| Formula | Space group | Method | Computed E_onset − Eg [eV] | Lowest photon energy with direct absorption coefficient α_dir ≥ 10 μm⁻¹ [eV] | Coefficient of direct absorption for 589 nm light [per μm] | η_max of an ideal 0.5 μm thick solar cell (direct transitions only) [%] |
|---|---|---|---|---|---|---|
| AgFr2F4 | Cmce, orthorhombic | r2SCAN shifted to the HSE06 gap | 0.49 | 3.00 | 0.00 | 3.7 |